Crystal	Symmetry	System	Method	Remark	Calculated band-gap energy [eV]	lab value
Hf3WSi8	Amm2	-	GGA-PBEsol	-	0.00	-
MnZnPCl	-	sheet	GGA-PBE	not the ground state	0.00	-
ordered W$_{0.5}$Mo$_{0.5}$	No. 67	external pressure of 12 GPa	LDA	-	0.00	-
3R-tungsten(IV) sulfide	-	-4.5% biaxial strain parallel to (0001)	GW (G0W0 from PBEsol)	-	1.45	unstrained WS2 (3R, R3m): optical gap 2.07 eV
FeCoPtNi	No. 99	-	LDA	-	0.00	-
zirconium orthogermanate (ZrGeO$_{4}$)	No. 115	-	GGA-PBEsol	-	0.92	-
Sc$_{4}$PO$_{4}$Cl	No. 12	-	LDA	-	0.76	-
antimony sesquioxide (Sb$_{2}$O$_{3}$)	No. 164	-	GGA-PBE	-	0.41	Sb2O3 (phase not stated): band gap 4.2 eV
TiMoAl$_{6}$	No. 12	-	WC	-	0.00	-
Zr$_{2}$VWMn$_{4}$	No. 166	-	r²SCAN	-	0.00	-
RuFeIn$_{2}$	No. 123	external pressure of 6 GPa	PW91	-	0.00	-
Li$_{2}$TaNbO$_{6}$	No. 146	-	GGA-PBEsol	-	3.38	-
PdAuSn8	C222	+3% biaxial strain in the (100) plane	r²SCAN	-	0.00	-
Sr$_{2}$ZrGeO$_{6}$	No. 225	-	B3LYP	-	6.36	-
Ag$_{2}$Ni$_{3}$SbO$_{8}$	No. 166	-	PBE+U	-	0.00	-
Co$_{5}$Cu$_{3}$	No. 42	-	GGA-PBEsol	-	0.00	-
Hg$_{2}$NCl	No. 160	external pressure of 2 GPa	HSEsol	-	0.00	-
Bi$_{2}$Sb$_{4}$Te$_{9}$	-	sheet	GGA-PBE	-	0.75	-
ordered Sc$_{0.5}$In$_{0.5}$N	No. 123	-	HSE06	-	1.46	-
YSc$_{2}$In$_{2}$N$_{5}$	No. 160	-	mBJ	-	1.68	-
zinc-blende ZnSe	F-43m	+2% biaxial strain in the (001) plane, other dimensions held	RPBE+D3	-	1.24	unstrained ZnSe (F-43m): band gap 2.67 eV (300 K, direct)
ordered In$_{2}$S$_{2.5}$Se$_{0.5}$	No. 5	+2.4% biaxial (010) strain at constant perpendicular cell length	r2SCAN+D4	-	0.27	-
AlSiGeNbO$_{8}$	No. 119	-	GGA-PBE	-	3.36	-
ordered InP$_{0.5}$As$_{0.5}$	No. 160	-	HSE06	-	0.59	-
ScBN$_{2}$	No. 156	-	GLLB-SC	-	3.76	-
TiAsCl	No. 156	+3% biaxial (0001) strain at constant perpendicular cell length	r2SCAN+rVV10	-	1.21	-
Cu$_{3}$AsP$_{2}$Cl$_{2}$	No. 42	external pressure of 1.5 GPa	GGA-PBE	-	0.00	-
PtNi$_{3}$Si$_{4}$	No. 6	-	revPBE	-	0.00	-
caesium silver antimony bromide double perovskite	No. 225	-2% biaxial strain parallel to (001)	HSE06@PBE	-	1.44	unstrained Cs2AgSbBr6 (double perovskite, Fm-3m): band gap 1.64 eV (indirect)
Cr4MoN5	P-6m2	-	LDA	-	0.00	-
HfZr$_{2}$O$_{6}$	No. 164	-	rSCAN	-	3.93	-
ScIn$_{3}$Al$_{2}$N$_{6}$	No. 156	+1.5% [0001] uniaxial strain	LDA	-	0.75	-